Crystal & Symmetry & Theory & HSE06+SOC band gap indirectness (E$_{dir}$ − E$_{g}$) [eV] \\
\hline
Sr$_{2}$BN$_{2}$I & R$\bar{3}$m, rhombohedral & HSE06 with spin-orbit coupling & 0.49 \\
AuGaTe$_{2}$ & Ibam, orthorhombic & HSE06 with spin-orbit coupling & 0.00 \\
dithallium tritelluride (Tl$_{2}$Te$_{3}$) & C2/c, monoclinic & HSE06 with spin-orbit coupling & 0.44 \\
PbAu$_{2}$Br$_{4}$ & P$\bar{1}$, triclinic & HSE06 with spin-orbit coupling & 0.08 \\
vacancy-ordered double perovskite Cs2PdBr6 & Fm-3m & HSE06 with spin-orbit coupling & 0.10 \\
CuNbO$_{3}$ & C2/m, monoclinic & HSE06 with spin-orbit coupling & 0.05 \\
Na$_{5}$Te$_{3}$ & I4/m, tetragonal & HSE06 with spin-orbit coupling & 0.15 \\
K$_{3}$LuBr$_{6}$ & R$\bar{3}$c, rhombohedral & HSE06 with spin-orbit coupling & 0.02 \\